Simulation summary

| Compound | Space group | Method | Result |
|---|---|---|---|
| Cr$_{2}$GaC | #160 | DFT (r2SCAN) | shortest Cr–C distance 2.00 Å; shortest Cr–Ga distance 2.66 Å |
| Ba$_{2}$Bi$_{2}$CuZnF$_{14}$ | #15 | DFT (r2SCAN) | shortest Cu–F distance 1.90 Å; shortest Zn–F distance 1.92 Å; shortest Bi–F distance 2.20 Å; shortest Ba–F distance 2.64 Å |
| Fe$_{5}$Zn$_{2}$Ga | #139 | DFT (r2SCAN) | electric field gradient V$_{zz}$ at Zn -3.92 ×10²¹ V/m²; Zn quadrupolar asymmetry parameter η$_{Q}$ 0.00; absolute value of the nuclear quadrupole coupling constant of zinc 11.6 MHz; highest ν$_{NQR}$(Zn) 3.47 MHz; electric field gradient V$_{zz}$ at Ga -0.80 ×10²¹ V/m²; Ga quadrupolar asymmetry parameter η$_{Q}$ 0.00 |
| Li4GeSiO6 | C2 | DFT (r2SCAN) | average Bader volume of Li 2.8 Å3; average Bader volume of Ge 6.0 Å3; average Bader volume of Si 2.6 Å3; average Bader volume of O 12.6 Å3 |